DFT results

- Si2C in P2/m, (010) surface, 7.7 Å film: BLYP calculated bandgap energy 0.00 eV
- Rh2CuAl3 intermetallic in P4/mmm, No. 123: r²SCAN unit-cell edge length a 2.959 angstrom, c 8.994 angstrom, mass per unit volume 7.386 g/cc, mean nearest-neighbour distance 2.571 angstrom, minimum interatomic distance 2.567 angstrom
- TaW3 intermetallic, (010) thin film, roughly 9 Å in thickness, a {110} face of the cubic parent, outermost tantalum substituted with niobium: r²SCAN density of states within about 0.2 eV of the Fermi energy 0.619 states/eV per atom
- Y4AsTe3 in Cmmm, No. 65, neutral Te vacancy (site 2 of 2), periodic cell with 32 atoms: r²SCAN mean radial shift ⟨Δr⟩ of the defect's first neighbours (negative if inward) -0.140 angstrom, largest host-atom relaxation distance 0.149 angstrom
- Zr4AsN2S in P-6m2, No. 187: LDA density of states within about 0.2 eV of the Fermi energy 0.384 states/eV per atom
- V4Al3 intermetallic in I4/mmm, No. 139: PBEsol lowest Γ-point phonon frequency excluding acoustic modes (imaginary reported as negative) 145.9 cm-1
- PdSe6Cl2 in P21/c, No. 14, substitutional P impurity at the Se site (site 1 of 3), site fraction 1/24: r2SCAN+rVV10 net spin magnetisation per cell 1 Bohr magnetons, maximum local spin moment 0.382 Bohr magnetons
- NbNi intermetallic in P4/mmm, No. 123, (1 0 1)-oriented surface, 13.2 Å thick: HSE12s E_vac − EF 4.52 eV
- Cu3NbSe3Te in R3m, No. 160, substitutional Sb impurity at the Te site, site fraction 1/4: SG4 substitution energy 1.51 eV
- YSc8 intermetallic in I4/mmm, No. 139, (1 1 0)-oriented surface, 13.8 Å thick: PBEsol density of states within about 0.2 eV of the Fermi energy 2.322 states/eV per atom
- Zr4CoPt intermetallic in P4/mcc, No. 124, (1 0 1)-oriented surface, 4.1 Å thick: LDA (remark: doubtful: it includes the strain energy of another functional's geometry) surface energy σ 2.16 J m⁻²
- DyAsO4 in I41/amd, (110) surface, 5.0 Å film: PBEsol net magnetic moment μ 0.83 μB per atom
- CuSiAsS in R3m, No. 160, (11-20)-oriented surface, 9.4 Å thick: r²SCAN EA 4.81 eV
- hafnium silicide Hf2Si in P-62m, No. 189, (10-10)-oriented surface, 12.5 Å thick: PBEsol E_vac − EF 3.93 eV
- In6GaBi intermetallic in P4/mmm, No. 123: LDA density of states within about 0.4 eV of the Fermi energy 0.457 states/eV per atom
- Pt3CdO6 in Cmmm: DD-r2SCANH calculated largest energy gap near the Fermi level 0.963 eV, calculated gap between the highest occupied and lowest unoccupied levels 0.963 eV
- hexagonal HgO, substitutional Fe impurity at the Hg site, site fraction 1/12: r²SCAN (remark: doubtful: it includes the strain energy of another functional's geometry) substitution energy -1.42 eV
- Mg14ZrAl intermetallic in Amm2, No. 38, substitutional Au impurity at the Mg site (site 5 of 7), site fraction 1/28: SOGGA substitution energy -1.07 eV
- indium aluminum arsenide InAl5As6 in R3, No. 146, neutral In-on-Al antisite (site 3 of 3), 24-atom supercell, referenced to the pure elements: MS0 (remark: doubtful: it includes the strain energy of another functional's geometry) formation energy E_f 0.96 eV
- CaZnIn intermetallic in Pnma, No. 62, substitutional Cd impurity at the In site, site fraction 1/8: r²SCAN unit-cell edge length a 7.444 angstrom, cell length b 4.679 angstrom, c 8.135 angstrom, mean dopant-site bond length (CN = 10) 3.112 angstrom, change in average atomic volume -0.097 %
- SnSe in P21/m, sheet, 4 layers: r2SCAN+rVV10 (remark: doubtful: the cells may differ in a second way, such as a distortion that only some of them made, so their differences needn't come from the stated change) calculated minimum vertical band gap 1.055 eV; vs measured: bulk SnSe (Pnma): smallest direct gap = 1.3 eV
- n = 2 Ruddlesden–Popper Sr3Ti2O7, substitutional Zr impurity at the Ti site, site fraction 1/8: HSE06 calculated largest energy gap near the Fermi level 3.450 eV, calculated gap between the highest occupied and lowest unoccupied levels 3.450 eV; vs measured: undoped Sr3Ti2O7 (layered perovskite, I4/mmm): band gap = 3.2 eV
- Cd2Hg2Se3Te in R3m, No. 160, substitutional Sb impurity at the Te site, site fraction 1/4: r²SCAN unit-cell edge length a 4.413 angstrom, c 43.69 angstrom, mean dopant-site bond length (CN = 4) 2.749 angstrom, change in average atomic volume -0.327 %
- Rh2NiIn3 intermetallic in P-3m1, No. 164, (10-10)-oriented surface, 3.9 Å thick: HSE06 (remark: doubtful) density of states within about 0.2 eV of the Fermi energy 0.276 states/eV per atom